Formula & Symmetry & Case & Theory & Remark & Result \\
\hline
O transport along the coincidence interface of Mo(110) with TaN(0001) of WC type, N-terminated & - & matched at 15:14 surface cells, rotated by 0.4°, TaN strained by 1.4% and -0.7% & RPBE & the same calculation in r2SCAN missed its lab check; an idealized interface; metastable, as the host can rebuild around the defect & segregation energy from the energetically most favorable site in bulk molybdenum (negative if exothermic) -2.07 eV \\
HZO & Pc & O-site C, on the O site with 2 Hf + 2 Zr neighbours at a mean 2.19 Å, net spin 1 μB at charge -1 and 0 μB at charge -2 & DD-r2SCAN & one charge is never the lowest (negative U); such values missed their lab check & Franck–Condon energy E$_{FC}$ in final charge state -1, from the ground-state geometry of initial charge state -2 1.04 eV; S (q = -1, from the q = -2 geometry) 28; accepting-mode phonon energy ħΩ for charge state -1, along the -1/-2 configuration coordinate 30 meV; Franck–Condon energy E$_{FC}$ in final charge state -2, from the ground-state geometry of initial charge state -1 1.07 eV; S (q = -2, from the q = -1 geometry) 28; accepting-mode phonon energy ħΩ for charge state -2, along the -1/-2 configuration coordinate 31 meV \\
bare Pt(111) & - & ordered monolayer of the phosphonic acid C12H11O3P (R-PO(OH)2 → RPO3H* + ½ H2, R = biphenyl-4-yl), 4.28 molecules per nm², 2 per cell & rev-vdW-DF2 & this kind of calculation missed its lab check; such changes were mostly too negative & ΔΦ -2.11 eV \\
gaseous Ti(OMe)4(SMe2) & - & name: (dimethyl sulfide)tetramethoxotitanium & binary-encounter-Bethe (BEB) theory on Hartree-Fock orbitals with an ωB97M-V threshold & not checked against measurements & σ$_{ion}$ (total, electron impact, 70 eV) 29.3 Å²; σ$_{ion}$ (total, electron impact, 100 eV) 29.1 Å²; σ$_{ion}$ (total, electron impact, 200 eV) 23.8 Å²; σ$_{ion}$ (total, electron impact, 500 eV) 14.3 Å²; σ$_{ion}$ (total, electron impact, 1000 eV) 8.76 Å² \\
surface reaction Ir(cyclo[C(CH$_2$)CHCHCHCH])(chd)(ads) → Ir(chd)(ads) + cyclo[C(CH$_2$)CHCHCHCH](ads) on Ir(100) & - & chd: 1,3-cyclohexadiene & rev-vdW-DF2 & this method puts whole depositions too far uphill; an adsorbate's ring lies on the surface, and has nearly left its metal & reaction energy for separately adsorbed reactants and products -0.19 eV \\
AlN(0001), with three F for every four top Al atoms & - & Si atom (in ClH2Si; bonded to 2 H and Cl, and to F of the surface) of reacted SiH2Cl2 (split into ClH2Si (on Al and F) and Cl (on Al)), coverage 1.00 per nm² & HSE06 ΔSCF on r2SCAN+rVV10 geometries & its lab check passed, but had no case like this; the slab has an unscreened polarization field; the slab's own field lowers the top's lines by roughly 0.55 eV against the substrate's; other products may be lower & Si 2p3/2 binding energy (referenced to the vacuum level of the adsorbate-free surface, calibrated to one measured line) 109.92 eV \\
clean monoclinic HfO$_2$(001) slab & - & F atom (in C4F4; bonded to C; F-C 1.34 Å; one of 2 alike) of reacted hexafluorobutadiene (split into C4F4 (on Hf and O) and 2 × F (on Hf)), coverage 0.95 per nm² & HSE06 ΔSCF on r2SCAN+rVV10 geometries & not checked against measurements; the surface is metastable, as it has a lower form; other products may be lower & core-level F 1s binding-energy shift (relative to F bonded to C in gaseous C4F6, a weighted mean over 6 such atoms) -1.58 eV \\
aluminum arsenide & F$\bar{4}$3m & Zn substituting for Al at the As core of a 90° Shockley partial, Burgers vector 1/6⟨112⟩, line along ⟨110⟩, glide plane (111), core structure: glide set, with the double-period reconstruction, one defect per 16.1 Å of line & r²SCAN & - & Zn nearest-neighbour distance at the dislocation core (q = -1) 2.45 Å; Loewdin partial charge of the zinc atom at the dislocation core, for overall defect charge -1 1.25 e; core-centre distance of the minimum-energy site, charge -1 0.8 Å; ΔV/V (Voronoi) of its most favorable site in the clean core (q = -1) 2.6 % \\
Ge(110), with one H on each top Ge atom, after adsorbing 1.5 HCl per nm² & - & 1.36 nm² cell & r2SCAN+rVV10 & a rebuilt layer, which a real surface needn't reach & mean q$_{Bader}$(Ge) before modification, lifted surface Ge bonded to 1 added H atoms 0.31 e; post-modification mean Bader charge, lifted surface Ge bonded to 1 added H 1.00 e; Ge–Ge distance prior to modification, averaged over the intact back bonds of a lifted surface Ge that ends up bound to 1 added H 2.431 Å; mean Ge–Ge back-bond length after modification (intact bonds, lifted surface Ge bound to 1 added H) 2.422 Å \\
rearranged form of amorphous SiO2 with F & - & one impact of a neutral 50 eV Ar atom, incident at 30° from the normal, on a line that passes 1.24 Å from O 2.6 Å below the top and 1.90 Å from Si 4.0 Å below the top, slab at 0 K & r2SCAN molecular dynamics & one trajectory, not a mean; a learned potential made the glass & maximum F recoil energy in the slab 0.52 eV \\
InAlP$_2$ (P-4m2) with 1.56% Ge substitution for P (3.4×10²⁰ cm⁻³) & - & ordered alloy, periodic array of neutral dopants, at the undoped r2SCAN lattice, no spin-orbit coupling & LAK on r2SCAN geometries & not checked against measurements & calculated first moment of the minority-spin Ge p-derived in-gap band, measured from the VBM 0.66 eV; calculated onset of the minority-spin Ge p-derived gap state above the VBM 0.59 eV; calculated highest energy of the minority-spin Ge p-like gap state above the top of the valence band 0.80 eV; filling of the minority-spin germanium p level in the gap 0.0 %; Ge site projection of the spin-minority Ge p-derived gap state 28 % \\
amorphous Ta$_2$O$_5$ surface at a coverage of 4.7 OH per nm² & - & surface O atom (bonded to H and 3 Ta; 2.6 Å below the adsorbate-free surface's top heavy atom) beside the adsorbed product of the step O-H* + O-Ta(NtBu)(NEt2)2* → (O)2Ta(NtBu)(NEt2)* + HNEt2 (earlier: Ta(NtBu)(NEt2)3 binds at O-H and loses NEt2 as HNEt2), coverage 0.79 per nm² & r2SCAN on r2SCAN+rVV10 geometries & one small patch, and a learned potential made the glass; the surface is metastable, as it has a lower form; the product may have lower forms & ground-state Bader charge of O -1.29 e; net Bader charge of the core-ionized oxygen atom, core-hole charge included -0.84 e \\
hydrogen interstitial (H_i) in amorphous In-Si oxide with In:Si = 5:1 & - & mean over sites & HSE06 (relaxed in HSE06) & a learned potential made the glass; not checked against measurements; only 6 of 18 sites gave a value; in r2SCAN it would probably ionise first at some sites; a larger cell would probably lower r2SCAN's barrier at some sites & smallest single-jump barrier for metal-bonded H to form a hydroxyl group, charge state -1 0.93 eV \\
In–As bond cleavage in In(OH)$_2$(H$_2$O)-AsH$_2$ (a cluster model of InAs) by HF in aqueous solution & - & no further explicit waters, etchant at 1 mol/L, a path on which the metal first binds the new group & LC-ωPBE-D3(BJ)/SMD//B3LYP-D4 & this method missed its lab check; in ωB97M-V/SMD it lies below a neighboring minimum, so is no barrier from that side; includes the metal's uptake of water; the metal may hold too few waters & ΔG(separated reactants → In-As cleavage TS3) at 25 °C 13.3 kJ mol⁻¹ \\
WO$_2$F$_2$(ads) → WO$_2$F(ads) + F(ads) on WSi$_2$(112) (tetragonal, Si termination, O precoverage 4.8 nm⁻²) & - & 1.24 nm² cell & rev-vdW-DF2 & the barrier may be too high, as the path starts above the reactants' lowest state; the saddle has no imaginary mode on a rigid slab; the surface itself rearranges & breaking W-F bond distance at the TS 1.96 Å; net adsorbate charge at the transition state from Bader analysis -1.98 e; zero-point energy correction to the forward activation energy -0.02 eV \\
theta-aluminum oxide & - & Al-site Mg neighboring Al-site Si, charge -1, spin 1/2, on the Al site with 4 O at a mean 1.77 Å and the Al site with 6 O at a mean 1.93 Å, about C1 symmetry, nucleus: Al with 6 O at 1.82 to 2.05 Å, 3.31 Å from the atom with the most spin & DD-PBE0 on HSE06 geometries & this charge is never the stable one & ²⁷Al quadrupolar coupling constant 2.54 MHz; spin-up minus spin-down electron count in the atom's Voronoi cell 0.016 electrons \\
adsorbate-free Cu(111) & - & C atom (bonded to 2 H, N and C; one of 4 alike) of intact adsorbed Hf(NEtMe)4, coverage 0.67 per nm² & r2SCAN ΔSCF on r2SCAN+rVV10 geometries & not checked against measurements & core-level C 1s binding-energy shift (relative to C bonded to 2 H, N and C in gaseous Hf(NEtMe)4, after adding the adsorbate-free surface's work function) -0.39 eV; initial-state part of the C 1s shift (relative to C bonded to 2 H, N and C in gaseous Hf(NEtMe)4, after adding the adsorbate-free surface's work function) 1.44 eV; final-state (screening) part of the C 1s shift (relative to C bonded to 2 H, N and C in gaseous Hf(NEtMe)4, after adding the adsorbate-free surface's work function) -1.83 eV \\
decomposition of surface-bound SiH$_3$CH$_3$ to surface-bound CH$_3$ and SiH$_3$ on silicon-terminated Mo$_5$Si$_3$(110) & - & - & rev-vdW-DF2 & this method missed its lab check; it probably has a faster way to split & E$_a$ from the adsorbed reactant 1.77 eV; transition-state energy relative to the gas-phase reactant 0.52 eV \\
N on O's site with added F near the interface of amorphous HfO2 on amorphous In2O3 & - & 0.6 Å into the amorphous In2O3 from interface 1 & TASK & one site in one model; a metastable level in HSE06; the glass itself may hold the carrier; the defect moves or rebonds away from this site; an unsure charge correction; its depth differs with its charge; the same calculation in HSE06 missed its lab check & ε(+4/+3) − E$_{VBM}$, a-In$_2$O$_3$ 1.68 eV \\
4H-SiC:Tl (P63mc, [Tl] = 1.3×10²¹ cm⁻³, 2.78% of C sites) & - & periodic array of neutral dopants, site beside 4 Si (hexagonal), at the undoped r2SCAN lattice, site symmetry 3m, no spin-orbit coupling & TASK on r2SCAN geometries & not checked against measurements; another form is close in energy, and other methods may prefer it & magnetic moment per impurity atom 0.60 μB; magnetic moment of the thallium atom 0.13 μB; magnetization on the sites adjacent to Tl 0.11 μB \\
cubic yttria & Ia$\bar{3}$ & Y-site Hf neighboring O-site N, charge +1, spin 1/2, on the Y site with 6 O at a mean 2.28 Å, about C1 symmetry, nucleus: N with 1 Hf at 2.14 Å and 3 Y at 2.40 to 2.50 Å, part of the defect and with the most spin & HSE06 & - & atomic p spin population ρ$_p$ (PAW sphere) 0.519 electrons \\
4H-silicon carbide & - & C-site S neighboring N at an interstitial site, on the hexagonal site of C, net spin 1 μB at charge 0 and 0 μB at charge -1, in a metastable form at charge -1 & DD-r2SCAN + one-dimensional multiphonon theory with HSE06 coupling & one charge is never the lowest (negative U); such values missed their lab check badly, and real capture can be far faster & direct non-radiative multiphonon capture cross-section for electrons at room temperature, defect initially in charge state 0 4.2e-14 cm² \\
amorphous Ga-Zn oxide (Ga:Zn = 1:5) & - & O atom (bonded to 1 Ga and 2 Zn; 2.73 Å from the defect) at an O vacancy (charge 0; the missing O was bonded to 4 Zn; nearest metals Zn at 1.5 Å, Zn at 1.5 Å, Zn at 1.9 Å, Zn at 2.4 Å and Zn at 3.4 Å) & r²SCAN & such values missed their lab check; a learned potential made the glass & ¹⁷O NMR quadrupolar coupling parameter C_Q 3.62 MHz; EFG tensor asymmetry 0.23 \\
hydroxylated wurtzite ZnO(0001), with 5.6 bridging OH per nm² & - & ordered monolayer of the silanetriol C10H7F17O3Si (O-H* + R-Si(OH)3 → O-Si(OH)2R* + H2O, R = 1H,1H,2H,2H-perfluorodecyl), 3.7 molecules per nm², 2 per cell & rev-vdW-DF2 & the polar slab has an unscreened field; the silanes aren't cross-linked; protons moved, so the layer isn't quite the equation's product; includes a rearrangement of the surface & tail gauche bond count 0 per cell; average number of molecule–surface bonds 2.5 per molecule; average distance from the adsorbate's Si to the surface O atoms it is bonded to 1.63 Å; average distance from the adsorbate's O to the surface Zn atoms it is bonded to 2.05 Å \\
amorphous mixed oxide of indium, gallium and zinc in the atomic proportions 1:4:1 & - & O atom (bonded to 1 In, 1 Ga and 1 Zn at 1.82 to 2.12 Å), defect-free, quenched sample 8 & HSE06 on r2SCAN geometries & such values missed their lab check; a learned potential made the glass & ¹⁷O NMR quadrupolar coupling parameter C_Q 5.41 MHz \\
wurtzite Zn$_{0.67}$Mg$_{0.33}$O(0001) film sandwiched between C-terminated TiC(111) electrodes under short-circuit conditions & - & 8 cation planes thick, ordered alloy with zigzag chains of the rarer cation, rock-salt TiC strained to fit the film, single domain, at the interface that the polarization points toward & r2SCAN+rVV10 & not checked against measurements; the electrode is strained by up to 6.1%; an electrode reconstructed; an interface reacted; the film reconstructed here & distance along the interface normal from the film's last cations to the 1st electrode layer 0.72 Å; interface-plane rumpling on the electrode side 2.13 Å; areal charge density σ of the nearer electrode half from Bader analysis 2.20 e/nm²; mean Bader charge on the outermost oxygen atoms of the film -1.39 e; z(outermost O) − z(outermost cations) in the film (z pointing outward) 2.02 Å \\
gaseous GeF4(NHMe2) & - & name: (dimethylamine)tetrafluorogermanium & G0W0@ωB97X-D3(BJ)//ωB97X-D3(BJ) & - & ionisation energy of occupied level 7, counted from the highest, degenerate levels grouped 15.1 eV; ionisation energy of occupied level 8, counted from the highest, degenerate levels grouped 15.2 eV; ionisation energy of occupied level 9, counted from the highest, degenerate levels grouped 15.6 eV; ionisation energy of occupied level 10, counted from the highest, degenerate levels grouped 15.8 eV; ionisation energy of occupied level 11, counted from the highest, degenerate levels grouped 16.8 eV; ionisation energy of occupied level 12, counted from the highest, degenerate levels grouped 17.0 eV \\
R3m InGaZnO$_4$ with 11.1% of the Zn atoms replaced by Sb (1.4×10²¹ cm⁻³) & - & crystal with Ga and Zn in separate layers, periodic array of neutral dopants, at the undoped r2SCAN lattice, site symmetry m, no spin-orbit coupling & LAK on r2SCAN geometries & the same calculation in HSE06 missed its lab check; another form is close in energy, and other methods may prefer it & E$_F$ − E$_V$ 3.541 eV; increase in the optical absorption threshold energy 1.574 eV; electron optical effective mass 0.516 m_0; bare plasma energy 1.91 eV \\
gaseous Sn(NMe2) & - & name: (dimethylamido)tin & binary-encounter-Bethe (BEB) theory on G0W0 levels//ωB97X-D3(BJ) & not checked against measurements & σ$_{ion}$ (total, electron impact, 8 eV) 0.544 Å²; σ$_{ion}$ (total, electron impact, 10 eV) 1.45 Å²; σ$_{ion}$ (total, electron impact, 12 eV) 2.55 Å²; σ$_{ion}$ (total, electron impact, 15 eV) 4.18 Å²; σ$_{ion}$ (total, electron impact, 20 eV) 7.19 Å²; σ$_{ion}$ (total, electron impact, 30 eV) 11.0 Å² \\
added fluorine atom in amorphous TaN & - & in one cell, at the most stable site, with nearby atoms Ta 2.23, Ta 2.31, Ta 2.33 Å away & r²SCAN & a most stable site has a host atom moved to another place, and a lower one may have been missed; a learned potential made the glass & F vibrational frequency (frozen host, lowest of three modes) 176 cm^-1; frequency of the second-lowest of the three fluorine vibrational modes with the host held fixed 237 cm^-1; frequency of the highest of three localized F vibrations with the host held fixed 350 cm^-1 \\
tetragonal SrTiO3 & I4/mcm & Rh on Ti's site, charge 0, spin 1/2, about C1 symmetry & r2SCAN on HSE06 geometries & some of the distortion may be the host's own & net unpaired spin on all oxygen atoms combined 0.40 electrons; net unpaired spin on all rhodium atoms combined 0.60 electrons; net unpaired spin on all strontium atoms combined 0.00 electrons; net unpaired spin on all titanium atoms combined -0.01 electrons \\
reaction Rh(acac)(cod)* → Rh(cod)* + acac* on Rh(211) precovered with 4.5 Si per nm² & - & 1.78 nm² cell, acac: acetylacetonate, cod: 1,5-cyclooctadiene & r2SCAN+rVV10//rev-vdW-DF2 & the same calculation in rev-vdW-DF2 missed its lab check on clean surfaces' barriers; the clean surface was searched harder than the layer; only an estimate, as no saddle converged; the slab's lower magnetic state isn't used; it binds differently on the clean surface & transition-state energy relative to that on the clean surface, both referenced to the gas phase 0.28 eV \\